First-principles data

orthorhombic CrB, ε_[010] = +2%, uniaxial
functional: WC
calculated bandgap energy: 0.00 eV
observed: unstrained CrB (orthorhombic, Bf type, Cmcm): band gap = 0 eV (metallic, no gap)

ordered Cd0.25Zn0.75O (space group Cm), (001) plane strained biaxially by +2.4%
functional: GGA-PBEsol
longest Zn bond length in the first coordination shell: 2.031 angstrom
(001) out-of-plane strain: -3.153 %

Pb3Se2Te (space group Immm), -1.6% uniaxial strain along [010]
functional: GFN1-xTB (tight binding)
E(ε) − E(0): 6.892 meV/atom
axial stress under uniaxial loading (tensile positive): -5.150 GPa

ZnTiO3 (space group C2/m)
functional: revTPSS
calculated bandgap energy: 3.03 eV
observed: ZnTiO3 (R-3): band gap = 3.06 eV